Computed values

formula, space group, system, functional, remark, result
Sc-Rh-Pd-Ga compound Sc₄RhPd₂Ga, R3̄m, -, PBEsol, -, density of states N(E) averaged over approximately E_F ± 0.4 eV 0.635 states/eV per atom
Sc2Ni4GaGe3, P-4m2, "Cd substituting for Ga, 1 in 4", HSE06, -, density of states N(E) averaged over approximately E_F ± 0.4 eV 0.451 states/eV per atom
RhIrPt2, F222, -, r2SCAN, -, density of states N(E) averaged over approximately E_F ± 0.4 eV 1.313 states/eV per atom; G_VRH 131.8 GPa; aggregate Young's modulus Y (VRH) 345.3 GPa; enthalpy of mixing ΔH_mix from the I4/mmm end members RhPt₃ and RhIr₃ 33.20 meV atom⁻¹; Voigt-Reuss-Hill Poisson ratio ν_VRH 0.310; v_L (polycrystal) 4.952 km s⁻¹
Zr5AlSn3, P63/mcm, "neutral Zr vacancy (7-fold site), 36-atom cell", HISS, -, density of states N(E) averaged over approximately E_F ± 0.4 eV 0.530 states/eV per atom
bcc tantalum, -, "substitutional Y atom, doped with 1.85% yttrium", PBEsol, -, density of states N(E) averaged over approximately E_F ± 0.4 eV 1.279 states/eV per atom
Hf-Pd-Bi compound HfPd₉Bi₂, P4/mmm, "neutral Bi interstitial, calculated in a cell of 24 atoms", HSE06, -, density of states N(E) averaged over approximately E_F ± 0.4 eV 0.264 states/eV per atom
Ta₃MoSi₂C₆, P3m1, -, r2SCAN+SOC, -, density of states N(E) averaged over approximately E_F ± 0.4 eV 0.365 states/eV per atom
strontium iron iridium silicide Sr₄Fe₃IrSi₄, P4̄m2, -, SOGGA, -, density of states N(E) averaged over approximately E_F ± 0.4 eV 0.806 states/eV per atom
Mg-Ir-Zn compound MgIrZn, C2/m, -, r2SCAN+SOC, -, density of states N(E) averaged over approximately E_F ± 0.4 eV 0.486 states/eV per atom
lanthanum zinc telluride La₅Zn₂Te, I4/mcm, "neutral Zn monovacancy, calculated in a cell of 32 atoms", HISS, -, density of states N(E) averaged over approximately E_F ± 0.4 eV 0.807 states/eV per atom
tantalum carbide Ta₃C₂, R3̄m, "Sc on the Ta site (6-fold site), site fraction 1/21", HSE06, -, density of states N(E) averaged over approximately E_F ± 0.4 eV 0.242 states/eV per atom
LaCu4AsP2, P4/nmm, "neutral As vacancy, 32-atom cell", r2SCAN, -, density of states N(E) averaged over approximately E_F ± 0.4 eV 0.203 states/eV per atom
Ti-Nb-Co-Al compound TiNbCo₄Al₂, P4̄m2, "Ta on the Nb site, site fraction 1/4", HSE06, -, density of states N(E) averaged over approximately E_F ± 0.4 eV 0.564 states/eV per atom
tin germanide SnGe, P1̄, -, HSE06, -, density of states N(E) averaged over approximately E_F ± 0.4 eV 0.034 states/eV per atom
Mn3Fe8Si5, Pm-3m, "neutral Si-on-Fe antisite, 32-atom cell", optB86b-vdW, -, density of states N(E) averaged over approximately E_F ± 0.4 eV 0.652 states/eV per atom; spin polarisation near the Fermi level 74.90 %; M_tot per cell 20 μ_B; largest atomic spin magnetic moment 2.616 μ_B
molybdenum phosphide (MoP), P3m1, "W on the Mo site, site fraction 1/18", HSE06, -, density of states N(E) averaged over approximately E_F ± 0.4 eV 0.319 states/eV per atom
barium cobalt germanide Ba₃Co₄Ge₄, I4̄3m, "neutral Co interstitial, calculated in a cell of 33 atoms", HSE06, "doubtful: a missing or small moment may come from starting with too little spin, or none", density of states N(E) averaged over approximately E_F ± 0.4 eV 0.505 states/eV per atom
radium scandium platinum oxide Ra₂ScPtO₆, Fm3̄m, "S on the O site, site fraction 1/24", r2SCAN, -, density of states N(E) averaged over approximately E_F ± 0.4 eV 0.554 states/eV per atom
La-Cu compound La₃Cu, Imm2, "neutral Cu monovacancy, calculated in a cell of 36 atoms", HSE12s, -, density of states N(E) averaged over approximately E_F ± 0.4 eV 0.950 states/eV per atom
HfSnSe₂Te₂, P3m1, "Cl on the Te site (next to 3 Sn), site fraction 1/8", LDA, -, density of states N(E) averaged over approximately E_F ± 0.4 eV 0.266 states/eV per atom
Hf3TiAs4, P3m1, "Nb substituting for Ti, 1 in 4", HSE12s, -, density of states N(E) averaged over approximately E_F ± 0.4 eV 0.283 states/eV per atom
barium aluminum tin oxide Ba₃AlSn₂O₉, P3̄m1, -, PBEsol, -, density of states N(E) averaged over approximately E_F ± 0.4 eV 0.590 states/eV per atom
Ti-Au-Zn compound TiAu₄Zn₃, P4/mmm, "neutral Ti monovacancy, calculated in a cell of 32 atoms", r2SCAN+SOC, -, density of states N(E) averaged over approximately E_F ± 0.4 eV 0.455 states/eV per atom
calcium iridium germanide Ca₃Ir₂Ge₄, C2/m, "Fe on the Ir site, site fraction 1/8", r2SCAN, -, density of states N(E) averaged over approximately E_F ± 0.4 eV 0.416 states/eV per atom; spin polarisation near the Fermi level -3.67 %
cobalt nickel silicide CoNi₃Si₈, Fmmm, "neutral Si-on-Ni antisite defect (site 1 of 2), calculated in a cell of 24 atoms", LAK, -, density of states N(E) averaged over approximately E_F ± 0.4 eV 0.268 states/eV per atom
V₈SeS₃, I4mm, -, r2SCAN+D3(BJ), -, density of states N(E) averaged over approximately E_F ± 0.4 eV 0.701 states/eV per atom; enthalpy of mixing ΔH_mix from the P4/nmm end members V₂Se and V₂S 1.007 meV atom⁻¹
Sr-Pd-Zn compound Sr₄PdZn₃, Pmm2, -, TM, -, density of states N(E) averaged over approximately E_F ± 0.4 eV 0.715 states/eV per atom
Ti-Ta-Ru compound Ti₃TaRu₂, P4/mmm, "Nb on the Ta site, site fraction 1/4", r2SCAN, -, density of states N(E) averaged over approximately E_F ± 0.4 eV 0.614 states/eV per atom
thorium chromium sulfide ThCrS₃, Pnma, -, TM, not the ground state, density of states N(E) averaged over approximately E_F ± 0.4 eV 0.365 states/eV per atom; spin polarisation near the Fermi level -32.06 %; largest atomic spin magnetic moment 1.977 μ_B
Pt-Au-Cu compound Pt₉AuCu₂, P4/mmm, "neutral Pt monovacancy (site 2 of 4), calculated in a cell of 48 atoms", HISS, -, density of states N(E) averaged over approximately E_F ± 0.4 eV 0.553 states/eV per atom
Ag5ZnSb, P4/mmm, "In substituting for Zn, 25% In", MGGAC, doubtful, density of states N(E) averaged over approximately E_F ± 0.4 eV 0.320 states/eV per atom
zirconium tantalum silicide ZrTa₂Si₂, P4/mbm, -, optB88-vdW, -, density of states N(E) averaged over approximately E_F ± 0.4 eV 0.347 states/eV per atom